KTlS (space group P21/m), (100) surface, 22.2 Å film
functional: r2SCAN+SOC
ionization energy: 3.46 eV

tetragonal silver tantalate, (100) slab, 5.5-Å-thick slab
functional: mTASK
ionization energy: 5.58 eV

Ca₃Al₂O₆ (tricalcium aluminate) (space group I4/mmm), (101) slab, 10.8-Å-thick slab
functional: WC
ionization energy: 4.77 eV

CsHSe, slab model of the (100) surface, thickness ≈ 10 Å, indices referred to the ordered cell, Tl substituted for the outermost Cs
functional: hybrid DFT (HSE06)
ionization energy: 5.25 eV

Mg3SeTe2 (space group Cc), (010) surface, 20.0 Å film
functional: DFT (r2SCAN)
ionization energy: 6.03 eV

BiGaO3 (space group P21/c), (001) surface, 7.5 Å film
functional: HISS+SOC
ionization energy: 6.98 eV

In2Sb4Se4Te5, sheet
functional: TASK
remark: doubtful
ionization energy: 5.24 eV

LaCu₂F₆ (space group C2/m), (110) slab, 14.7-Å-thick slab
functional: DFT (PBEsol)
remark: doubtful: this method may have relaxed the cell to another structure than the given one
ionization energy: 5.31 eV

RaI4 (space group P-1), (100) surface, 11.6 Å film
functional: DFT (r2SCAN)
ionization energy: 6.00 eV

Bi₂O₂Se (bismuth oxyselenide) (space group C2/c), (100) slab, 4.1-Å-thick slab
functional: BEEF-vdW
ionization energy: 4.83 eV
observed: Bi2O2Se (I4/mmm): ionisation energy = 5.1 eV (n-type, valence band level)

AgBiOSe (space group P4/nmm), (101) surface, 11.0 Å film
functional: HSEsol+SOC
ionization energy: 5.36 eV

NaO (sodium peroxide) (space group Cmce), (110) slab, 8.6-Å-thick slab
functional: N12-SX
ionization energy: 4.15 eV

Ga₂GeS (space group I-42d), (110) slab, 15.8-Å-thick slab
functional: DFT (PBEsol)
ionization energy: 4.93 eV

SrSnS₂ (space group P2₁/m), (010) slab, 10.4-Å-thick slab
functional: PBEsol+D3(BJ)
ionization energy: 3.55 eV

HgZnTe₂ (space group I-42d), (110) slab, 6.7-Å-thick slab
functional: DFT (LDA)
ionization energy: 5.26 eV

InGa₂Te₃ (space group Cm), 2D sheet, 1-layer-thick film
functional: rVV10
ionization energy: 5.18 eV

SrCaNI (space group R-3m), (11-20) slab, 3.9-Å-thick slab
functional: hybrid DFT (HSE06)
ionization energy: 3.68 eV

ScSb₃Se₄Te₂ (space group Pm), 2D sheet, 1-layer-thick film
functional: rVV10
remark: doubtful
ionization energy: 4.88 eV

MoSTe (space group Pmmn), 2D sheet, 2 ML
functional: DFT (LDA)
ionization energy: 5.27 eV

Na₂TiO₃, slab model of the (001) surface, ~8 Å thick, outermost Na replaced by Ag
functional: hybrid DFT (HSE06)
ionization energy: 7.00 eV

CsAuTe (space group Pmma), (001) slab, 21.8-Å-thick slab
functional: hybrid DFT (HSE06)
ionization energy: 3.84 eV

Cs₂RbScF₆, slab model of the (110) surface, film thickness ~13 Å, plane indexed on the ordered lattice
functional: hybrid DFT (HSE06)
ionization energy: 8.58 eV

SrCuAs (space group P63/mmc), (11-20) surface, 8.4 Å film
functional: MGGAC
ionization energy: 3.53 eV

BaMg2As2 (space group I4/mmm), (100) surface, 4.3 Å film
functional: DFT (r2SCAN)
ionization energy: 3.82 eV

LaCuS₂ (space group Pnma), (100) slab, 14.3-Å-thick slab
functional: HLE16
ionization energy: 6.77 eV

CaSn₂Te₃ (space group P-3m1), (11-20) slab, 11.1-Å-thick slab
functional: DFT (LDA)
ionization energy: 4.52 eV

InGa₃AlP₅ (space group Cm), (010) slab, 5.9-Å-thick slab
functional: r2SCAN+D4
ionization energy: 5.68 eV

Li₂SrAg₂P₂ (space group R-3m), (10-11) slab, 11.0-Å-thick slab
functional: MS-B86bl
ionization energy: 3.37 eV

KCuCl₂, slab model of the (11-20) surface, thickness ≈ 10 Å, indices referred to the ordered cell, Rb substituted for the outermost K
functional: hybrid DFT (HSE06)
ionization energy: 6.31 eV

AlBP2 (space group Pmn21), (100) surface, 8.6 Å film
functional: hybrid DFT (HSE06)
ionization energy: 5.79 eV

rhombohedral ScCuO₂, (11-20) slab, 8.0-Å-thick slab
functional: hybrid DFT (HSE06)
ionization energy: 4.92 eV

SbGaSe₂Te (space group Pm), 2D sheet, 2 ML
functional: HSE06+D3
remark: doubtful
ionization energy: 5.97 eV